Simulation summary

When the gas-phase dissociative ionization e⁻ + InH3(NH3) → InH3 + NH3⁺ + 2 e⁻ is calculated with r2SCAN-D4//ωB97X-D3(BJ) (remark: not checked against measurements), the Eth (thermochemical, 0 K) is 10.69 eV.
When the gas-phase dissociative ionization e⁻ + HiPr-amd → CH3CHNHC(CH3)NCH(CH3)2 + CH3⁺ + 2 e⁻ (parent molecule: N,N'-diisopropylacetamidine) is calculated with ωB97M-V//ωB97X-D3(BJ), the Eth (thermochemical, 0 K) is 13.22 eV.
We ran PBE0-D3(BJ)//ωB97X-D3(BJ) on the gas-phase dissociative electron attachment e⁻ + SiH3CH2SiH2Me → CH3SiH2CH2SiH2⁻ + H (parent molecule: 1,3-disilabutane) (remark: not checked against measurements) and found that its Eth (thermochemical, 0 K) is 2.38 eV.
We ran PBE0-D3(BJ)//ωB97X-D3(BJ) on the gas-phase ion-pair dissociation e⁻ + H2CN → HCN⁺ + H⁻ + e⁻ (parent molecule: methaniminyl radical) (remark: not checked against measurements) and found that its Eth (thermochemical, 0 K) is 14.12 eV.
We ran ωB97M-V//ωB97X-D3(BJ) on the gas-phase dissociative ionization e⁻ + HfCp(NMe2)3 → Hf(NMe2)3⁺ + Cp + 2 e⁻ (remark: not checked against measurements) and found that its Eth (thermochemical, 0 K) is 9.69 eV.
We ran PBE0-D3(BJ)//ωB97X-D3(BJ) on the gas-phase dissociative ionization e⁻ + ZrMe → Zr + CH3⁺ + 2 e⁻ (remark: not checked against measurements; a ground state's spin is unsure; an atom's spin-orbit lowering may be too small) and found that its Eth (thermochemical, 0 K) is 12.74 eV.
When the gas-phase ion-pair formation e⁻ + GeEtCl3 → GeCl3⁻ + C2H5⁺ + e⁻ is calculated with r2SCAN-D4//ωB97X-D3(BJ) (remark: not checked against measurements), the Eth (thermochemical, 0 K) is 7.50 eV.
When the gas-phase dissociative ionization e⁻ + SnCl4(PMe3) → SnCl3(PMe3) + Cl⁺ + 2 e⁻ is calculated with r2SCAN-D4//ωB97X-D3(BJ) (remark: not checked against measurements), the Eth (thermochemical, 0 K) is 16.33 eV.
When the gas-phase dissociative electron attachment e⁻ + GeMe3(NEt2) → GeMe3 + NEt2⁻ is calculated with r2SCAN-D4//ωB97X-D3(BJ) (remark: not checked against measurements), the Eth (thermochemical, 0 K) is 2.27 eV.
We ran CCSD(T)//ωB97X-D3(BJ) on fragmentation of a free PtI molecule into Pt⁺ + I⁻ by inelastic electron scattering (remark: not checked against measurements) and found that its Eth (thermochemical, 0 K) is 8.41 eV.
We ran B2GP-PLYP-D3(BJ)//ωB97X-D3(BJ) on the dissociation of an isolated TaCl3Br molecule into TaCl2Br and Cl⁻ upon capture of a free electron (remark: not checked against measurements; a ground state's spin is unsure) and found that its Eth (thermochemical, 0 K) is 1.02 eV.
When the gas-phase dissociative electron attachment e⁻ + SnMe3(NEt2) → SnMe3⁻ + NEt2 is calculated with r2SCAN-D4//ωB97X-D3(BJ) (remark: not checked against measurements), the Eth (thermochemical, 0 K) is 0.87 eV.
When the TaF2Cl2⁺ + Cl + 2e⁻ channel in electron ionization of gaseous TaF2Cl3 is calculated with r2SCAN-D4//ωB97X-D3(BJ) (remark: not checked against measurements), the Eth (thermochemical, 0 K) is 11.41 eV.
When the gas-phase dissociative ionization e⁻ + Fe(CO)4(NCMe) → Fe(CO)4⁺ + MeCN + 2 e⁻ (NCMe: acetonitrile) is calculated with r2SCAN-D4//ωB97X-D3(BJ) (remark: not checked against measurements; the double hybrid and the other functionals disagree; a ground state's spin is unsure), the Eth (thermochemical, 0 K) is 8.90 eV.
We ran B2GP-PLYP-D3(BJ)//ωB97X-D3(BJ) on the gas-phase dissociative ionization e⁻ + ZnCl(NMe2) → Zn(NMe2) + Cl⁺ + 2 e⁻ (remark: not checked against measurements) and found that its Eth (thermochemical, 0 K) is 17.41 eV.
When dissociative electron attachment to gas-phase (LiF)2 yielding LiF⁻ and LiF is calculated with ωB97M-V//ωB97X-D3(BJ) (remark: not checked against measurements), the Eth (thermochemical, 0 K) is 2.35 eV.